Computed values

Crystal	Case	Theory	Result
B1-phase ZnO with Mn occupying 16.7% of cation sites	stress-free, one quasi-random Zn40Mn8O48 cell	r²SCAN+rVV10	effective coordination number of zinc 6.0; mean bond distance of Zn to its bonded neighbours 2.133 Å; effective coordination number of manganese 6.0; mean bond distance of Mn to its bonded neighbours 2.177 Å; effective coordination number of oxygen 6.0; mean bond distance of O to its bonded neighbours 2.140 Å
sodium and boron co-doped zinc blende ZnO, 4.17 at.% Na and 4.17 at.% B on the cation sublattice	stress-free, one quasi-random Zn44Na2B2O48 cell	r²SCAN+rVV10	effective coordination number of zinc 3.9; mean bond distance of Zn to its bonded neighbours 1.963 Å; effective coordination number of boron 4.0; mean bond distance of B to its bonded neighbours 1.516 Å; effective coordination number of sodium 4.0; mean bond distance of Na to its bonded neighbours 2.165 Å
zincblende ZnS with 50% Mg cation substitution	stress-free, one quasi-random Zn24Mg24S48 cell	r²SCAN+rVV10	effective coordination number of zinc 4.0; mean bond distance of Zn to its bonded neighbours 2.342 Å; effective coordination number of magnesium 4.0; mean bond distance of Mg to its bonded neighbours 2.430 Å; effective coordination number of sulfur 4.0; mean bond distance of S to its bonded neighbours 2.382 Å
Li-Y co-doped h-BN-like ZnO (16.7% Li, 16.7% Y of cation sites), constrained to be planar	stress-free, one quasi-random Zn32Li8Y8O48 cell	r²SCAN+rVV10	effective coordination number of zinc 4.1; mean bond distance of Zn to its bonded neighbours 2.017 Å; effective coordination number of lithium 3.8; mean bond distance of Li to its bonded neighbours 2.029 Å; effective coordination number of yttrium 4.8; mean bond distance of Y to its bonded neighbours 2.187 Å
ZnS, layered hexagonal, buckling suppressed by constraint, Mg dopant on 4.17% of cation sites	stress-free, one quasi-random Zn46Mg2S48 cell	r²SCAN+rVV10	effective coordination number of zinc 3.3; mean bond distance of Zn to its bonded neighbours 2.301 Å; effective coordination number of magnesium 4.5; mean bond distance of Mg to its bonded neighbours 2.487 Å; effective coordination number of sulfur 3.4; mean bond distance of S to its bonded neighbours 2.309 Å
layered hexagonal ZnO, held flat, with Y substituted on 12.5% of cation sites and 6.25% of cation sites left vacant for charge compensation	stress-free, one quasi-random Zn39Y6O48 cell	r²SCAN+rVV10	effective coordination number of zinc 4.3; mean bond distance of Zn to its bonded neighbours 2.021 Å; effective coordination number of yttrium 4.9; mean bond distance of Y to its bonded neighbours 2.219 Å; effective coordination number of oxygen 4.0; mean bond distance of O to its bonded neighbours 2.042 Å
Na-Ga co-doped h-BN-like ZnO (8.33% Na, 8.33% Ga of cation sites), constrained to be planar	stress-free, one quasi-random Zn40Na4Ga4O48 cell	r²SCAN+rVV10	effective coordination number of zinc 4.4; mean bond distance of Zn to its bonded neighbours 2.026 Å; effective coordination number of sodium 4.8; mean bond distance of Na to its bonded neighbours 2.207 Å; effective coordination number of gallium 4.7; mean bond distance of Ga to its bonded neighbours 1.935 Å